First-principles data

formula, space group, case, method, work function Φ [eV]
WRh3, P63/mmc, (30-31) surface, DFT-r2SCAN, 4.90
CuAl₈, I4/mmm, (110) facet, DFT-r2SCAN, 4.47
Nb₅Si₃B, P6₃/mcm, (0001) facet, DFT-r2SCAN, 3.50
CoSn, P6/mmm, "(202̄1) facet, ISPIN = 1", DFT-PBEsol, 4.64
YGa, Cmcm, (010) facet, r2SCAN+rVV10, 2.98
BaSn₂, P3̄m1, (0001) facet, r2SCAN+rVV10, 1.70
Fe₂Ni, Cmcm, (131) facet, DFT-r2SCAN, 4.76
LaZrPt, Pnma, (010) facet, DFT-r2SCAN, 3.12